DD-PBE0 on HSE06 geometries gives Li on Ga's site next to interstitial F in wurtzite GaN (P63mc) (charge -2, spin 1/2, about Cs symmetry, nucleus: Ga with 4 N at 1.93 to 1.98 Å, 1.93 Å from the atom with the most spin, mean of 2 alike) a ⁶⁹Ga quadrupolar coupling constant C_Q of 20.0 MHz and a Voronoi spin population of the atom of -0.006 electrons.